Calculated properties

Task: estimate the ωB97X-D3(BJ) result for the reactant complex of the gas-phase ligand exchange WH2Cp2 + Zn(C2H5)2 → WH(C2H5)Cp2 + ZnH(C2H5) (singlet).
Answer: Zn–H separation for the bond created by the reaction 2.06 Å and Zn–H Mayer BO (bond made in the reaction) 0.17

Task: estimate the ωB97X-D3(BJ) result for gaseous ZnH⁻ (singlet, anion of: zinc monohydride).
Answer: Zn–H distance 1.794 Å